Simulation summary

Crystal & Case & Theory & Remark & Quadrupole coupling C_Q of ⁷¹Ga [MHz] \\
\hline
non-crystalline In-Ga oxide of metal composition In:Ga = 1:2 & Ga atom (bonded to 4 O; 3.41 Å from the defect) at an O vacancy holding one H (charge -1; as H on metal; the missing O was bonded to 2 In and 2 Ga; nearest metals Ga at 1.9 Å, Ga at 2.4 Å, In at 2.5 Å, In at 2.6 Å and In at 2.7 Å) & HSE06 on r2SCAN geometries & such values missed their lab check; a learned potential made the glass; metals trap two of the electrons, and in HSE06 such forms are almost never as stable as charge +1 & -12.0 \\
amorphous InGaZnO_x (In/Ga/Zn molar ratio 1/1/2) & Ga atom (bonded to 4 O; 3.50 Å from the defect) at interstitial H (charge -1; as H on metal; nearest metals Zn at 1.6 Å, Zn at 1.9 Å, Zn at 2.6 Å, Ga at 2.8 Å and Zn at 3.2 Å) & LAK on r2SCAN geometries & such values missed their lab check; a learned potential made the glass; usually not the lowest form at this charge & -32.6 \\